Mn at the coincidence interface of Cu(111) with β-Si3N4(0001), one solute atom per 0.50 nm², matched at 9:1 surface cells, rotated by 0°, Si3N4 strained by -0.3% and -0.3% / PBEsol (remark: not checked against measurements; an idealized interface, with no sites tried inside the Si3N4) / minimum segregation energy over all sites, relative to a substitutional site in bulk Cu (negative if bound): -0.43 eV